Calculated properties

the reaction MoH2(EtCp)2(g) + 7 N2H4(g) → Mo(s) + 14 HCN(g) + 17 H2(g) was studied in ωB97M(2) with measured sublimation enthalpies (remark: the same calculation in ωB97M-V missed its lab check), where its reaction enthalpy at 298 K equals 11.53 eV.
Within ωB97M(2) with measured sublimation enthalpies, the reaction Ru(C6H6)(tmm)(g) + 4 (CH3)2NNH2(g) → Ru(s) + C6H6(g) + 4 CH3NCH2(g) + 4 HCN(g) + 7 H2(g) (tmm: trimethylenemethane) (remark: the same calculation in ωB97M-V missed its lab check) is found to have a reaction enthalpy at 298 K of 4.07 eV.
Within ωB97M-V with measured sublimation enthalpies, the reaction 1/2 [RhCl3]2(g) + 3/2 SiH4(g) → Rh(s) + 3/2 SiCl2(g) + 3 H2(g) (remark: this method missed its lab check) is found to have a reaction enthalpy at 298 K of -2.81 eV.
Within ωB97M(2) with measured sublimation enthalpies, the reaction Ir(C2H4)2Cp(g) + 23/2 H2(g) → Ir(s) + 9 CH4(g) (remark: the same calculation in ωB97M-V missed its lab check) is found to have a reaction enthalpy at 298 K of -9.01 eV.